Computed values

1. GaAlMn₂ (space group P4/mmm): r2SCAN longitudinal speed of sound in a polycrystal 6.073 km/s, transverse speed of sound in a polycrystal 3.701 km/s, elastic Debye temperature 512.2 K